## AsNiSc$_{2}$, (010) slab, about 9 Å thick (on the ordered crystal's own axes)
HSE06 results
remark: doubtful: the cells may be in different spin or electronic states, so their differences needn't come from the stated change
work function Φ: 4.0 eV

## CuHfZr$_{2}$ [P4/mmm, #123], (110) slab, 8.9 Å film
MACE-MPA-0 (machine-learned potential) results
specific surface energy: 1.6 J m-2

## Au$_{2}$IrSc [P4/mmm, #123]
r2SCAN results
electronic density of states near the Fermi level (within about 0.4 eV): 0.184 states/eV per atom

## ZrGe2N4 [R3m]
HLE17 results
computed largest eigenvalue gap in the neighborhood of the Fermi level: 0.967 eV
computed gap between the highest occupied and lowest unoccupied levels: 0.967 eV

## Hf3RhAu2Al3 [P-62m]
PET-MAD-S 1.6 (machine-learned potential) results
incompressibility: 147 GPa

## MoNbSSe$_{3}$ [Pmm2, #25], neutral niobium monovacancy (next to 6 Se), 24-atom cell
r²SCAN+D3(BJ) results
remark: doubtful: the cell, or its vacuum, may be too small for this result
electronic density of states near the Fermi level (within about 0.4 eV): 0.376 states/eV per atom

## MgPt$_{8}$ [I4/mmm, #139], (110) slab, 11.7 Å film
r2SCAN results
specific surface energy: 2.0 J m-2

## Cu$_{2}$S$_{2}$SeSi [Imm2, #44], (010) slab, 11.0 Å film
mBEEF results
E$_{vac}$ − E$_{CBM}$: 4.0 eV

## C$_{4}$Si$_{2}$TaTi$_{5}$ [P$\bar{3}$m1, #164], neutral titanium monovacancy (site 3 of 3), 48-atom cell, from the pure elements
PBEsol results
formation enthalpy: 8.2 eV

## AgW$_{6}$ [R$\bar{3}$, #148], (10$\bar{1}$0) slab, 6.9 Å film
HISS results
electronic density of states near the Fermi level (within about 0.2 eV): 0.588 states/eV per atom

## Ga$_{4}$N$_{3}$P [I$\bar{4}$2m, #121], carbon-for-nitrogen substitution (site 2 of 2), 8.33% C
BEEF-vdW results
remark: doubtful
M$_{tot}$ per cell: 0.333 μ_B
largest local spin magnetic moment μ$_{spin}$: 0.106 μ_B

## CdS$_{3}$Zn$_{2}$ [R3m, #160], mercury-for-zinc substitution (site 1 of 2), 1 in 8
B1WC results
computed largest eigenvalue gap in the neighborhood of the Fermi level: 2.305 eV
computed gap between the highest occupied and lowest unoccupied levels: 2.305 eV

## CHf$_{2}$O$_{2}$Zr$_{4}$ [C2/m, #12]
PBEsol results
volume: 16 Å³/atom

## NbP$_{2}$ [P$\bar{1}$, #2]
M06-SX results
computed band gap: 0.0 eV

## Ta3S4 [P63/m], (0001) surface, 5.0 Å film
PBEsol results
electronic density of states near the Fermi level (within about 0.2 eV): 0.402 states/eV per atom

## Ca$_{2}$PdPtSn$_{4}$ [Amm2, #38]
HSE06 results
electronic density of states near the Fermi level (within about 0.4 eV): 0.280 states/eV per atom

## Y2Rh3Ge [R-3m], La substituting for Y, 1 in 8
r²SCAN+SOC results
ΔE$_{sub}$: 0.3 eV

## Ca$_{3}$InPt$_{8}$ [R3m, #160], cadmium-for-indium substitution, 1 in 4
PET-OMAD-S (machine-learned potential) results
ΔE$_{sub}$: 0.2 eV

## Al$_{4}$AuBa$_{2}$Ga$_{3}$ [P$\bar{4}$m2, #115]
HSE06 results
electronic density of states near the Fermi level (within about 0.4 eV): 0.281 states/eV per atom

## Ba$_{2}$InPt$_{4}$Sn [P$\bar{3}$m1, #164], (10$\bar{1}$0) slab, 8.0 Å film
TM results
work function Φ: 3.5 eV

## ordered Nb$_{3}$Se$_{0.5}$S$_{0.5}$ [Pm$\bar{3}$, #200]
revTPSS results
remark: doubtful: it includes the strain energy of another functional's geometry
energy of mixing ΔE$_{mix}$ (reference states: Nb$_{3}$S and Nb$_{3}$Se, both in space group Pm$\bar{3}$n): 5.420 meV/atom

## HfTe$_{2}$ [R$\bar{3}$m, #166], isolated sheet, 3 layers
rev-vdW-DF2 results
electronic density of states near the Fermi level (within about 0.2 eV): 0.277 states/eV per atom

## CoHf$_{5}$Ru$_{4}$ [P4/mmm, #123], (101) slab, 9.4 Å film
r²SCAN+rVV10 results
electronic density of states near the Fermi level (within about 0.2 eV): 0.404 states/eV per atom

## Co$_{3}$Fe$_{2}$Ga$_{4}$Hf$_{2}$Ir$_{4}$Ni [Fmm2, #42]
PBEsol results
volume: 13 Å³/atom